First-principles data

At the HSE06 hybrid DFT level, the (11-20) surface of MgLa2SnO6 in R-3 (11.4 Å film) shows a surface formation energy of 1.1 J/m2.

According to TM, the (1 1 0) facet of tetragonal PtAu₃ in P4/mmm, tetragonal (film 4.1 angstroms in thickness) (remark: doubtful: it includes the strain energy of another functional's geometry) has a surface formation energy of 1.7 J/m2.

At the DFT (PBEsol) level, the (1 0 0) facet of tetragonal TaMoO₄ in I4₁md, tetragonal (film 6.9 angstroms in thickness) shows a surface formation energy of 1.2 J/m2.

According to PET-MAD-S 1.6 (machine-learned potential), the (1 1 0) facet of cubic Ca₂AuBi in Fm3̄m, cubic (film 10.6 angstroms in thickness) has a surface formation energy of 0.6 J/m2.

At the HSE06 hybrid DFT level, the (1 0 0) facet of orthorhombic strontium tellurate in Pbcn, orthorhombic (film 8.4 angstroms in thickness) shows a surface formation energy of 0.9 J/m2.

At the HISS level, the (010) surface of NbVSb4 in Cm (3.6 Å film) (remark: doubtful: it includes the strain energy of another functional's geometry) shows a surface formation energy of 0.8 J/m2.

At the HSE06 hybrid DFT level, the (110) surface of AgCu3 in P4/mmm (7.6 Å film) (remark: doubtful: it includes the strain energy of another functional's geometry) shows a surface formation energy of 1.1 J/m2.

At the DFT-LDA level, the (1 1 0) facet of tetragonal Ti₂Pd₂AlSb in I4̄2d, tetragonal (film 8.5 angstroms in thickness) (remark: doubtful: it includes the strain energy of another functional's geometry) shows a surface formation energy of 1.9 J/m2.

At the SOGGA level, the (101̄0) facet of trigonal SrAgCu₂Sb₂ in P3̄m1, trigonal (film 11.4 angstroms in thickness) (remark: doubtful: it includes the strain energy of another functional's geometry) shows a surface formation energy of 0.9 J/m2.

At the r2SCAN meta-GGA level, the (1 1 0) facet of tetragonal Ti₂FePt in P4/mmm, tetragonal (film 6.0 angstroms in thickness) shows a surface formation energy of 2.2 J/m2.

At the HSE06 hybrid DFT level, the (0 1 0) facet of orthorhombic BaO₆Cl₂ in Fdd2, orthorhombic (film 13.3 angstroms in thickness) shows a surface formation energy of 0.2 J/m2.

According to r2SCAN meta-GGA, the (100) surface of In3GaP4 in I-42m (14.4 Å film) has a surface formation energy of 1.1 J/m2.

According to PET-OMat-S (machine-learned potential), the (1 1 0) facet of cubic ZrAgZn₂ in Fm3̄m, cubic (film 9.0 angstroms in thickness) has a surface formation energy of 1.2 J/m2.

At the DFT (PBEsol) level, the (0 1 0) facet of monoclinic Zr₂PtGe in P2₁/m, monoclinic (film 7.8 angstroms in thickness) shows a surface formation energy of 1.9 J/m2.

At the DFT-LDA level, the (1 1 0) facet of orthorhombic Cu₂HgGeS₂Te₂ in Fmm2, orthorhombic (film 11.6 angstroms in thickness) (remark: doubtful: it includes the strain energy of another functional's geometry) shows a surface formation energy of 0.6 J/m2.

At the PBEsol+SOC level, the (112̄0) facet of hexagonal GdGa₂ in P6/mmm, hexagonal (film 8.4 angstroms in thickness) shows a surface formation energy of 1.4 J/m2.